Calculated properties

## RuIr2Ge (ruthenium iridium germanide) (space group Fm-3m, cubic)
PBEsol results
magnetization M: 0.38 μB/atom

## Nb3NiO8 (space group Cm), on the lattice of V3NiO8
LDA results
remark: doubtful: a control may not isolate what it is meant to, or may not be quite as described
magnetization M: 0.10 μB/atom